Computed values

r2SCAN+rVV10 predicts that hexagonal RuRh$_3$ (10-10) (P6$_3$/mmc, #194) (t$_{film}$ = 9.3 Å) (remark: doubtful) has a density of states within about 0.2 eV of the Fermi energy of 1.660 states/eV per atom.
HSE06 gives trigonal Ni$_2$Cu$_7$ (P-31m, #162) a density of states within about 0.2 eV of the Fermi energy of 0.325 states/eV per atom.
PBEsol gives monoclinic Rh$_2$AsBi (100) (P2$_1$/c, #14) (t$_{film}$ = 7.6 Å) a density of states within about 0.2 eV of the Fermi energy of 0.689 states/eV per atom.
PBEsol gives monoclinic Ni$_3$In$_4$ (110) (C2/m, #12) (t$_{film}$ = 7.8 Å) (remark: doubtful) a density of states within about 0.2 eV of the Fermi energy of 0.718 states/eV per atom.
PBEsol predicts that tetragonal Ni$_4$Cu$_3$Al (100) (I4/mmm, #139) (t$_{film}$ = 7.2 Å) has a density of states within about 0.2 eV of the Fermi energy of 0.789 states/eV per atom.
HSE06 predicts that the (10-11) surface of Ir3Sn4 (R-3m) (3.6 Å film) has a density of states within about 0.2 eV of the Fermi energy of 0.511 states/eV per atom.
r2SCAN+rVV10 gives trigonal Ni$_2$CuIn$_2$ (P3m1, #156) a density of states within about 0.2 eV of the Fermi energy of 0.557 states/eV per atom.
r2SCAN predicts that tetragonal LaIr$_2$Ge$_2$ (P4/nmm, #129) has a density of states within about 0.2 eV of the Fermi energy of 0.533 states/eV per atom.
PBEsol predicts that tetragonal VAgAl$_2$ (110) (P4/mmm, #123) (t$_{film}$ = 9.7 Å) has a density of states within about 0.2 eV of the Fermi energy of 0.432 states/eV per atom.
HSE12 predicts that tetragonal MnCo$_4$Ni$_4$ (100) (I4/mmm, #139) (t$_{film}$ = 14.8 Å) has a density of states within about 0.2 eV of the Fermi energy of 0.147 states/eV per atom, a degree of spin polarisation around E$_F$ of 46.47 % and a maximum spin magnetic moment on a single atom of 3.970 Bohr magnetons.
PBEsol predicts that the (010) surface of La3Al3Si (Imm2) (11.0 Å film) has a density of states within about 0.2 eV of the Fermi energy of 0.891 states/eV per atom.
HSE06 gives hexagonal MoCo$_5$ (10-10) (P-62m, #189) (t$_{film}$ = 11.3 Å) a density of states within about 0.2 eV of the Fermi energy of 0.336 states/eV per atom, a degree of spin polarisation around E$_F$ of 15.57 % and a maximum spin magnetic moment on a single atom of 2.097 Bohr magnetons.